Calculated properties

monoclinic BiPO4 (P2_1/m) | r2SCAN meta-GGA | density 6.19 g/cm3 | signed distance to the hull of all other phases (positive above) -90 meV per atom | atomization energy per atom 4.93 eV/atom; vs measured: density 6.323 g/cm³